wurtzite AlN [P63mc], Ir on Al's site, charge -1, spin 3/2, about C3v symmetry, nucleus: Al with 4 N at 1.88 to 1.90 Å, 5.3 Å from the atom with the most spin, mean of 6 alike; HSE06 hybrid DFT (remark: the isotropic part lacks core polarization); smallest-magnitude principal component of A(²⁷Al) 0.90 MHz; ²⁷Al principal hyperfine constant Aii (middle in magnitude) 0.94 MHz; aluminum-27 A-tensor principal value with the largest magnitude 1.41 MHz